DFT results

[r²SCAN, from the optical spectrum] Ca₂Mg₂Pd intermetallic (I4/mmm): free-carrier plasma energy = 5.40 eV
[r²SCAN+rVV10, from the optical spectrum] ordered CuTe₀.₅Se₀.₅ (P4mm): free-carrier plasma energy = 4.67 eV